We ran HSEsol on AgIn3Li2Pd2Ti3 [Imm2, orthorhombic] and found that its calculated electronic band gap is 0.57 eV.